Al2Ti8N9 (P3m1), no spin
functional: DFT (r2SCAN)
formation energy: -1.77 eV per atom

ThRe₂SiC (Cmcm)
functional: DFT (r2SCAN)
formation energy: -0.53 eV per atom

TiNbTlC (P6̄m2)
functional: DFT (PBEsol)
formation energy: -0.55 eV per atom

cubic perovskite KBiO3 (Pm-3m)
functional: DFT (r2SCAN)
formation energy: -1.22 eV per atom

Ti2GeC MAX phase (P63/mmc)
functional: DFT (PBEsol)
formation energy: -0.90 eV per atom

MoS₂ (C2/m)
functional: vdW-DF-cx
formation energy: -0.79 eV per atom
observed: MoS2 (P63/mmc): formation enthalpy = -65.8 kcal/mol (298 K)

NiSiP₄ (P2/m)
functional: DFT (r2SCAN)
formation energy: -0.25 eV per atom

Os2Al2Si (I4/mmm)
functional: DFT (r2SCAN)
formation energy: -0.46 eV per atom

PdHg₄ (Im3̄m)
functional: r2SCAN+rVV10
formation energy: -0.12 eV per atom

CsC₄Bi (P3̄m1)
functional: DFT (PBEsol)
formation energy: -0.14 eV per atom

MgP (Fm3̄m)
functional: DFT (PBEsol)
formation energy: -0.23 eV per atom

ScAlCO (R-3m)
functional: DFT (r2SCAN)
formation energy: -1.90 eV per atom

Nb₄CuGeH₂ (I422)
functional: DFT (PBEsol)
formation energy: -0.33 eV per atom

AuPH₂ (I4̄2d)
functional: r2SCAN+rVV10
formation energy: -0.02 eV per atom

NH₃OF₄ (P1)
functional: r2SCAN+rVV10
formation energy: -1.30 eV per atom

BaMoOsP₂ (I4̄m2)
functional: BEEF-vdW
formation energy: -0.62 eV per atom